crystal	space group	theory	result
BaSrCuZn	R3m	HSE12+SOC	electronic density of states near the Fermi level (within about 0.2 eV) 0.642 states/eV per atom
C15 Cr2Nb	-	rVV10	electronic density of states near the Fermi level (within about 0.2 eV) 1.222 states/eV per atom
Mo4CuAl3	P3m1	BLYP	electronic density of states near the Fermi level (within about 0.2 eV) 0.798 states/eV per atom
TaSiC2	P63mc	AM05	electronic density of states near the Fermi level (within about 0.2 eV) 0.354 states/eV per atom
ZnCuZrSc	P4mm	TM	electronic density of states near the Fermi level (within about 0.2 eV) 1.047 states/eV per atom; ⟨v_F⟩ 2.152 10⁵ m/s; spin polarization around the Fermi energy 5.32 %; max. atomic spin moment m_s 0.217 Bohr magnetons
VTiCN	P4mm	SOGGA	electronic density of states near the Fermi level (within about 0.2 eV) 0.525 states/eV per atom
Nb5Ga	Cmmm	HSE06	electronic density of states near the Fermi level (within about 0.2 eV) 0.721 states/eV per atom
BaPdGe3	I4mm	SCAN	electronic density of states near the Fermi level (within about 0.2 eV) 0.368 states/eV per atom